Simulation summary

With HSE06 (partly with r2SCAN force constants) + T-matrix, we obtain for the As interstitial in 3C-SiC (defect charge +1, spin magnetic moment 2 μ_B) (remark: not checked against measurements; the defect's scattering is probably a little low; a charged defect's resonance can depend on the cell's size; leaves out scattering by the defect's spin or reorientation; rough, as a distortion around the defect is nearly unstable) a lowest phonon scattering resonance frequency (sharp or broad) from phase-shift analysis of 4.0 THz.
With PBEsol (partly with r2SCAN force constants) + T-matrix, we obtain for the Ga vacancy in ZnInGaO4 (R3m, no. 160) (ordered model, q = -3) (remark: not checked against measurements; the defect's scattering is probably a little low; a charged defect's resonance can depend on the cell's size; the real, disordered material conducts heat much less well; a lower structure may have been missed; this charge state may not be the stable one) a lowest phonon scattering resonance frequency (sharp or broad) from phase-shift analysis of 2.2 THz.